DFT results

HSE06 gives potassium hypochromate (K₃CrO₄) (No. 42) (remark: the magnetic order is undecided) a net magnetic moment μ of 0.00 Bohr magnetons per atom.
r²SCAN+rVV10 predicts that CuGeAsTe (No. 160) has a net magnetic moment μ of 0.00 Bohr magnetons per atom.